Compound, Symmetry, Case, Functional, Remark, Isotropic ²⁹Si hyperfine parameter A_iso [MHz], Axial spin-dipolar term b of the ²⁹Si A-tensor (A∥ = a_iso + 2b) [MHz]
c-elemental silicon, -, "complex of Li at an interstitial site and substitutional Au, charge -1, spin 1/2, about C1 symmetry, nucleus: Si with 4 Si at 2.33 to 2.36 Å, 5.92 Å from the atom with the most spin", HSE06, the isotropic part lacks core polarization, -21.2, -3.51
3C-SiC, F-43m, "Al on Si's site next to B on C's site, 3C polytype, charge -1, spin 1/2, about C3v symmetry, nucleus: Si with 4 C at 1.87 to 1.89 Å, 4.66 Å from the atom with the most spin, mean of 3 alike", r2SCAN on HSE06 geometries, the isotropic part lacks core polarization, -5.73, -1.23
beta-Si3N4, P63/m, "C on Si's site next to Ge on Si's site, charge +1, spin 1/2, about C1 symmetry, nucleus: Si with 4 N at 1.73 Å, 1.73 Å from the atom with the most spin", r2SCAN on HSE06 geometries, the isotropic part lacks core polarization, 32.0, 0.46